Simulation summary

## SrGeV2O8 [No. 147], neutral vacancy on the vanadium sublattice, 36-atom host supercell
PBEsol results
net spin moment of the cell: 1 μB
largest spin moment on one atom: 0.283 μB

## AlGaBAs2P [No. 5]
PBEsol results
remark: doubtful: it relaxed to a cell whose proportions differ from the given one's by over 8%
hole mass (harmonic mean over directions): 0.221 m_e
energy of mixing from GaAlBP3 and GaAlBAs3 in the Imm2 structure: 7.993 meV/atom